Simulation summary

- LiVPd$_2$ (P4/mmm): r2SCAN volume 13.7 Å³/atom